scalar-relativistic ωB97M-V gives an isolated pair of neutral Ti and Zr atoms (lowest electronic state found, relative to the separate atoms) (remark: not checked against measurements) an energy relative to the separated atoms at R = 0.6 Å of 865.8 eV, an energy relative to the separated atoms at R = 0.7 Å of 517.9 eV, an energy relative to the separated atoms at R = 0.8 Å of 308.6 eV, an energy relative to the separated atoms at R = 0.9 Å of 186.0 eV, an energy relative to the separated atoms at R = 1 Å of 116.6 eV and an energy relative to the separated atoms at R = 1.1 Å of 72.43 eV.

scalar-relativistic LDA gives an isolated pair of neutral Ru and Re atoms (lowest electronic state found, relative to the separate atoms) (remark: not checked against measurements) an energy relative to the separated atoms at R = 0.35 Å of 10914.4 eV, an energy relative to the separated atoms at R = 0.4 Å of 7468.9 eV, an energy relative to the separated atoms at R = 0.45 Å of 5184.8 eV, an energy relative to the separated atoms at R = 0.5 Å of 3652.9 eV, an energy relative to the separated atoms at R = 0.6 Å of 1954.2 eV and an energy relative to the separated atoms at R = 0.7 Å of 1114.2 eV.

scalar-relativistic PBE0 gives an isolated pair of neutral H and Re atoms (lowest electronic state found, relative to the separate atoms) (remark: not checked against measurements; lacks spin-orbit coupling, which matters here) an energy relative to the separated atoms at R = 1 Å of 7.463 eV, an energy relative to the separated atoms at R = 1.1 Å of 3.377 eV, an energy relative to the separated atoms at R = 1.2 Å of 0.822 eV, an energy relative to the separated atoms at R = 1.3 Å of -0.732 eV and an energy relative to the separated atoms at R = 1.4 Å of -1.623 eV.

scalar-relativistic ωB97M-V predicts that a neutral Rb atom interacting with a neutral Sn atom in vacuum (lowest electronic state found, relative to the separate atoms) (remark: not checked against measurements) has an energy relative to the separated atoms at R = 0.7 Å of 939.1 eV, an energy relative to the separated atoms at R = 0.8 Å of 571.0 eV, an energy relative to the separated atoms at R = 0.9 Å of 353.5 eV, an energy relative to the separated atoms at R = 1 Å of 227.2 eV, an energy relative to the separated atoms at R = 1.1 Å of 151.3 eV and an energy relative to the separated atoms at R = 1.2 Å of 103.3 eV.

scalar-relativistic PBE0 predicts that an isolated pair of neutral O and Ba atoms (lowest electronic state found, relative to the separate atoms) (remark: not checked against measurements) has an energy relative to the separated atoms at R = 1.1 Å of 36.38 eV, an energy relative to the separated atoms at R = 1.2 Å of 18.86 eV, an energy relative to the separated atoms at R = 1.3 Å of 8.422 eV, an energy relative to the separated atoms at R = 1.4 Å of 2.207 eV, an energy relative to the separated atoms at R = 1.5 Å of -1.496 eV and an energy relative to the separated atoms at R = 1.6 Å of -3.686 eV.

scalar-relativistic LDA predicts that an isolated pair of neutral Ti and Mo atoms (lowest electronic state found, relative to the separate atoms) (remark: not checked against measurements) has an energy relative to the separated atoms at R = 0.25 Å of 9575.4 eV, an energy relative to the separated atoms at R = 0.3 Å of 6367.7 eV, an energy relative to the separated atoms at R = 0.35 Å of 4286.2 eV, an energy relative to the separated atoms at R = 0.4 Å of 2967.5 eV, an energy relative to the separated atoms at R = 0.45 Å of 2129.2 eV and an energy relative to the separated atoms at R = 0.5 Å of 1563.2 eV.

scalar-relativistic CCSD(T) gives an isolated pair of neutral Cl and K atoms (lowest electronic state found, relative to the separate atoms) (remark: not checked against measurements) an energy relative to the separated atoms at R = 0.45 Å of 1019.9 eV, an energy relative to the separated atoms at R = 0.5 Å of 770.4 eV, an energy relative to the separated atoms at R = 0.6 Å of 473.3 eV, an energy relative to the separated atoms at R = 0.7 Å of 313.4 eV, an energy relative to the separated atoms at R = 0.8 Å of 208.1 eV and an energy relative to the separated atoms at R = 0.9 Å of 135.4 eV.

scalar-relativistic PBE0 predicts that a neutral Ni atom interacting with a neutral Cd atom in vacuum (lowest electronic state found, relative to the separate atoms) (remark: not checked against measurements) has an energy relative to the separated atoms at R = 2.2 Å of -0.151 eV and an energy relative to the separated atoms at R = 2.4 Å of -0.539 eV.

scalar-relativistic Hartree-Fock predicts that a neutral Se atom interacting with a neutral Xe atom in vacuum (lowest electronic state found, relative to the separate atoms) (remark: not checked against measurements) has an energy relative to the separated atoms at R = 0.7 Å of 918.9 eV, an energy relative to the separated atoms at R = 0.8 Å of 562.0 eV, an energy relative to the separated atoms at R = 0.9 Å of 352.6 eV, an energy relative to the separated atoms at R = 1 Å of 230.6 eV, an energy relative to the separated atoms at R = 1.1 Å of 156.1 eV and an energy relative to the separated atoms at R = 1.2 Å of 107.7 eV.

scalar-relativistic LDA predicts that a neutral He atom interacting with a neutral Au atom in vacuum (lowest electronic state found, relative to the separate atoms) (remark: not checked against measurements) has an energy relative to the separated atoms at R = 0.1 Å of 9628.6 eV, an energy relative to the separated atoms at R = 0.125 Å of 6559.0 eV, an energy relative to the separated atoms at R = 0.15 Å of 4666.0 eV, an energy relative to the separated atoms at R = 0.2 Å of 2583.4 eV, an energy relative to the separated atoms at R = 0.25 Å of 1581.9 eV and an energy relative to the separated atoms at R = 0.3 Å of 1041.9 eV.

scalar-relativistic LDA gives a neutral Ti atom interacting with a neutral Pb atom in vacuum (lowest electronic state found, relative to the separate atoms) (remark: not checked against measurements) an energy relative to the separated atoms at R = 0.3 Å of 10079.9 eV, an energy relative to the separated atoms at R = 0.35 Å of 6745.2 eV, an energy relative to the separated atoms at R = 0.4 Å of 4621.9 eV, an energy relative to the separated atoms at R = 0.45 Å of 3267.4 eV, an energy relative to the separated atoms at R = 0.5 Å of 2379.9 eV and an energy relative to the separated atoms at R = 0.6 Å of 1327.7 eV.

scalar-relativistic r2SCAN predicts that a neutral He atom interacting with a neutral B atom in vacuum (lowest electronic state found, relative to the separate atoms) (remark: not checked against measurements) has an energy relative to the separated atoms at R = 0.05 Å of 2223.1 eV, an energy relative to the separated atoms at R = 0.07 Å of 1445.4 eV, an energy relative to the separated atoms at R = 0.1 Å of 892.0 eV, an energy relative to the separated atoms at R = 0.125 Å of 650.2 eV, an energy relative to the separated atoms at R = 0.15 Å of 497.0 eV and an energy relative to the separated atoms at R = 0.2 Å of 317.4 eV.